At the r2SCAN with spin–orbit coupling level, n-type carriers in molybdic oxide (Pnma) shows a thermopower S with 1e+18 carriers/cm³ at 300 K of -605 uV/K, a thermopower S with 1e+19 carriers/cm³ at 300 K of -409 uV/K, a thermopower S with 1e+20 carriers/cm³ at 300 K of -225 uV/K and a thermopower S with 1e+21 carriers/cm³ at 300 K of -60 uV/K. At the r2SCAN with spin–orbit coupling level, hole-type charge carriers in Ga$_{2}$GeTe (I$\bar{4}$2d) (remark: The undoped crystal's own electrons and holes change the coefficient by 10 μV/K or more up to 10¹⁸ per cm³ at 900 K, and the second set's often at heavier doping and lower temperature too. Those values hang on the gap, and on giving electrons and holes the same relaxation time. r2SCAN usually makes a gap too narrow. HSE06 gives these bands a gap of 1.00 eV) shows a thermopower S with 1e+18 carriers/cm³ at 300 K of 380 uV/K, a thermopower S with 1e+19 carriers/cm³ at 300 K of 213 uV/K, a thermopower S with 1e+20 carriers/cm³ at 300 K of 87 uV/K and a thermopower S with 1e+21 carriers/cm³ at 300 K of 35 uV/K. According to r2SCAN with spin–orbit coupling, n-type carriers in TiNiSi-type PtTiGe (remark: The undoped crystal's own electrons and holes change the coefficient by 10 μV/K or more up to 10²⁰ per cm³ at 300 K, up to 10²¹ at 600 K and up to 10²¹ at 900 K, and the second set's often at heavier doping and lower temperature too. Those values, of which some even have their sign reversed, hang on the overlap, and on giving electrons and holes the same relaxation time. HSE06 gives these bands no gap) has a thermopower S with 1e+18 carriers/cm³ at 300 K of 25 uV/K, a thermopower S with 1e+19 carriers/cm³ at 300 K of 22 uV/K, a thermopower S with 1e+20 carriers/cm³ at 300 K of -10 uV/K and a thermopower S with 1e+21 carriers/cm³ at 300 K of -39 uV/K. At the HSE06 with spin–orbit coupling level, n-type carriers in lithium hexafluoroplatinate(IV) (P4$_{2}$/mnm) shows a thermopower S with 1e+18 carriers/cm³ at 300 K of -779 uV/K, a thermopower S with 1e+19 carriers/cm³ at 300 K of -581 uV/K, a thermopower S with 1e+20 carriers/cm³ at 300 K of -382 uV/K and a thermopower S with 1e+21 carriers/cm³ at 300 K of -182 uV/K. According to r2SCAN with spin–orbit coupling, hole-type charge carriers in niobium(IV) chloride (C2/m) (remark: The undoped crystal's own electrons and holes change the coefficient by 10 μV/K or more up to 10¹⁹ per cm³ at 900 K, and the second set's often at heavier doping and lower temperature too. Those values, of which some even have their sign reversed, hang on the gap, and on giving electrons and holes the same relaxation time. r2SCAN usually makes a gap too narrow. HSE06 gives these bands a gap of 2.02 eV; The holes are so heavy that they may hop rather than move in bands, which the calculation assumes) has a thermopower S with 1e+18 carriers/cm³ at 300 K of 784 uV/K, a thermopower S with 1e+19 carriers/cm³ at 300 K of 585 uV/K, a thermopower S with 1e+20 carriers/cm³ at 300 K of 386 uV/K and a thermopower S with 1e+21 carriers/cm³ at 300 K of 178 uV/K. At the r2SCAN with spin–orbit coupling level, electrons in Zn2Sn3O8 (C2/m) shows a thermopower S with 1e+18 carriers/cm³ at 300 K of -314 uV/K, a thermopower S with 1e+19 carriers/cm³ at 300 K of -136 uV/K and a thermopower S with 1e+20 carriers/cm³ at 300 K of -36 uV/K. At the HSE06 with spin–orbit coupling level, n-type carriers in In$_{2}$O$_{5}$P (P$\bar{1}$) shows a thermopower S with 1e+18 carriers/cm³ at 300 K of -483 uV/K, a thermopower S with 1e+19 carriers/cm³ at 300 K of -288 uV/K, a thermopower S with 1e+20 carriers/cm³ at 300 K of -118 uV/K and a thermopower S with 1e+21 carriers/cm³ at 300 K of -28 uV/K. According to HSE06 with spin–orbit coupling, hole-type charge carriers in In$_{2}$F$_{3}$ (C2/m) has a thermopower S with 1e+18 carriers/cm³ at 300 K of 519 uV/K, a thermopower S with 1e+19 carriers/cm³ at 300 K of 323 uV/K, a thermopower S with 1e+20 carriers/cm³ at 300 K of 144 uV/K and a thermopower S with 1e+21 carriers/cm³ at 300 K of 34 uV/K. According to HSE06 with spin–orbit coupling, holes in SrBi2ZrO6 (R3) (remark: The holes are so heavy that they may hop rather than move in bands, which the calculation assumes) has a thermopower S with 1e+18 carriers/cm³ at 300 K of 741 uV/K, a thermopower S with 1e+19 carriers/cm³ at 300 K of 543 uV/K, a thermopower S with 1e+20 carriers/cm³ at 300 K of 345 uV/K and a thermopower S with 1e+21 carriers/cm³ at 300 K of 153 uV/K. At the r2SCAN with spin–orbit coupling level, electrons in ZnIn2TeS3 (P1) shows a thermopower S with 1e+18 carriers/cm³ at 300 K of -290 uV/K, a thermopower S with 1e+19 carriers/cm³ at 300 K of -117 uV/K and a thermopower S with 1e+20 carriers/cm³ at 300 K of -32 uV/K. At the r2SCAN with spin–orbit coupling level, hole-type charge carriers in AlCo$_{2}$Ta$_{2}$Sb (I$\bar{4}$2d) (remark: The undoped crystal's own electrons and holes change the coefficient by 10 μV/K or more up to 10¹⁹ per cm³ at 900 K, and the second set's often at heavier doping and lower temperature too. Those values hang on the gap, and on giving electrons and holes the same relaxation time. HSE06 gives these bands a gap of 1.31 eV) shows a thermopower S with 1e+18 carriers/cm³ at 300 K of 541 uV/K, a thermopower S with 1e+19 carriers/cm³ at 300 K of 346 uV/K, a thermopower S with 1e+20 carriers/cm³ at 300 K of 179 uV/K and a thermopower S with 1e+21 carriers/cm³ at 300 K of 108 uV/K. At the r2SCAN with spin–orbit coupling level, n-type carriers in ordered ZnSe$_{0.5}$S$_{0.5}$ (R3m) shows a thermopower S with 1e+18 carriers/cm³ at 300 K of -266 uV/K, a thermopower S with 1e+19 carriers/cm³ at 300 K of -102 uV/K and a thermopower S with 1e+20 carriers/cm³ at 300 K of -27 uV/K. At the r2SCAN with spin–orbit coupling level, n-type carriers in alpha-niobium subcarbide (Pnma) (remark: The undoped crystal's own electrons and holes change the coefficient by 10 μV/K or more up to 10²¹ per cm³ at 300 K, up to 10²¹ at 600 K and up to 10²¹ at 900 K, and the second set's often at heavier doping and lower temperature too. Those values hang on the overlap, and on giving electrons and holes the same relaxation time. r2SCAN can close a real gap) shows a thermopower S with 1e+18 carriers/cm³ at 300 K of -29 uV/K, a thermopower S with 1e+19 carriers/cm³ at 300 K of -29 uV/K, a thermopower S with 1e+20 carriers/cm³ at 300 K of -29 uV/K and a thermopower S with 1e+21 carriers/cm³ at 300 K of -27 uV/K. At the HSE06 with spin–orbit coupling level, n-type carriers in 3R-molybdenum(IV) selenide shows a thermopower S with 1e+18 carriers/cm³ at 300 K of -574 uV/K, a thermopower S with 1e+19 carriers/cm³ at 300 K of -379 uV/K, a thermopower S with 1e+20 carriers/cm³ at 300 K of -208 uV/K and a thermopower S with 1e+21 carriers/cm³ at 300 K of -84 uV/K. According to r2SCAN with spin–orbit coupling, n-type carriers in GeP$_{2}$S$_{6}$ (R3) (remark: The undoped crystal's own electrons and holes change the coefficient by 10 μV/K or more up to 10¹⁸ per cm³ at 900 K, and the second set's often at heavier doping and lower temperature too. Those values hang on the gap, and on giving electrons and holes the same relaxation time. r2SCAN usually makes a gap too narrow. HSE06 gives these bands a gap of 1.79 eV) has a thermopower S with 1e+18 carriers/cm³ at 300 K of -422 uV/K, a thermopower S with 1e+19 carriers/cm³ at 300 K of -245 uV/K, a thermopower S with 1e+20 carriers/cm³ at 300 K of -163 uV/K and a thermopower S with 1e+21 carriers/cm³ at 300 K of -78 uV/K. At the HSE06 with spin–orbit coupling level, hole-type charge carriers in Ca$_{3}$BN$_{3}$ (P4/mmm) shows a thermopower S with 1e+18 carriers/cm³ at 300 K of 594 uV/K, a thermopower S with 1e+19 carriers/cm³ at 300 K of 397 uV/K, a thermopower S with 1e+20 carriers/cm³ at 300 K of 203 uV/K and a thermopower S with 1e+21 carriers/cm³ at 300 K of 41 uV/K. At the r2SCAN with spin–orbit coupling level, n-type carriers in VSc$_{3}$O$_{7}$ (C222$_{1}$) shows a thermopower S with 1e+18 carriers/cm³ at 300 K of -614 uV/K, a thermopower S with 1e+19 carriers/cm³ at 300 K of -418 uV/K, a thermopower S with 1e+20 carriers/cm³ at 300 K of -233 uV/K and a thermopower S with 1e+21 carriers/cm³ at 300 K of -92 uV/K. At the r2SCAN with spin–orbit coupling level, n-type carriers in B20 GaPt (remark: The undoped crystal's own electrons and holes change the coefficient by 10 μV/K or more up to 10²¹ per cm³ at 300 K, up to 10²¹ at 600 K and up to 10²¹ at 900 K, and the second set's often at heavier doping and lower temperature too. Those values, of which some even have their sign reversed, hang on the overlap, and on giving electrons and holes the same relaxation time. HSE06 gives these bands no gap) shows a thermopower S with 1e+18 carriers/cm³ at 300 K of 17 uV/K, a thermopower S with 1e+19 carriers/cm³ at 300 K of 17 uV/K, a thermopower S with 1e+20 carriers/cm³ at 300 K of 17 uV/K and a thermopower S with 1e+21 carriers/cm³ at 300 K of 13 uV/K. According to HSE06 with spin–orbit coupling, n-type carriers in SnBaTeO$_{6}$ (P$\bar{3}$1c) has a thermopower S with 1e+18 carriers/cm³ at 300 K of -388 uV/K, a thermopower S with 1e+19 carriers/cm³ at 300 K of -199 uV/K and a thermopower S with 1e+20 carriers/cm³ at 300 K of -66 uV/K. According to r2SCAN with spin–orbit coupling, hole-type charge carriers in tetragonal copper cadmium germanium selenide (remark: The undoped crystal's own electrons and holes change the coefficient by 10 μV/K or more up to 10¹⁹ per cm³ at 300 K, up to 10¹⁹ at 600 K and up to 10²⁰ at 900 K, and the second set's often at heavier doping and lower temperature too. Those values, of which some even have their sign reversed, hang on the gap, and on giving electrons and holes the same relaxation time. r2SCAN usually makes a gap too narrow. HSE06 gives these bands a gap of 0.82 eV) has a thermopower S with 1e+18 carriers/cm³ at 300 K of 104 uV/K, a thermopower S with 1e+19 carriers/cm³ at 300 K of 320 uV/K, a thermopower S with 1e+20 carriers/cm³ at 300 K of 166 uV/K and a thermopower S with 1e+21 carriers/cm³ at 300 K of 64 uV/K. According to HSE06 with spin–orbit coupling, n-type carriers in CaPF$_{7}$ (P$\bar{1}$) has a thermopower S with 1e+18 carriers/cm³ at 300 K of -434 uV/K, a thermopower S with 1e+19 carriers/cm³ at 300 K of -241 uV/K and a thermopower S with 1e+20 carriers/cm³ at 300 K of -85 uV/K. At the HSE06 with spin–orbit coupling level, hole-type charge carriers in BiAgSeS (P6$_{3}$mc) shows a thermopower S with 1e+18 carriers/cm³ at 300 K of 679 uV/K, a thermopower S with 1e+19 carriers/cm³ at 300 K of 481 uV/K, a thermopower S with 1e+20 carriers/cm³ at 300 K of 290 uV/K and a thermopower S with 1e+21 carriers/cm³ at 300 K of 132 uV/K. At the HSE06 with spin–orbit coupling level, electrons in Y2RhSbO7 (Imma) shows a thermopower S with 1e+18 carriers/cm³ at 300 K of -446 uV/K, a thermopower S with 1e+19 carriers/cm³ at 300 K of -252 uV/K, a thermopower S with 1e+20 carriers/cm³ at 300 K of -97 uV/K and a thermopower S with 1e+21 carriers/cm³ at 300 K of -43 uV/K. At the r2SCAN with spin–orbit coupling level, hole-type charge carriers in dipotassium tetrafluorozincate (I4/mmm) shows a thermopower S with 1e+18 carriers/cm³ at 300 K of 593 uV/K, a thermopower S with 1e+19 carriers/cm³ at 300 K of 395 uV/K, a thermopower S with 1e+20 carriers/cm³ at 300 K of 197 uV/K and a thermopower S with 1e+21 carriers/cm³ at 300 K of 57 uV/K.